DFT results

A neutral Hg monovacancy (site 2 of 3) in ordered Hg0.6Zn0.4Se0.2Te0.8 [No. 44] (supercell size: 30 atoms) was studied in DFT (r2SCAN), where its mean outward shift of the defect site's first shell of neighbours equals -0.286 Å and its largest shift of a host atom equals 0.308 Å.

Within DFT (LDA), Mo6SnSe8 Chevrel phase is found to have a density of states within about 0.4 eV of the Fermi level of 0.462 states/eV per atom.

Within DFT (r2SCAN), a neutral Au vacancy (next to 1 Au, 4 Ca, 3 In and 3 Pd) in Ca2PdAu3In2 [P3m1] (32-atom cell, from the pure elements) is found to have a defect formation energy of 1.24 eV.

Within DFT (PBEsol), the (10-10) facet of MgVN2 [No. 166] (d_slab = 6.7 Å) is found to have a surface energy of 2.59 J/m2.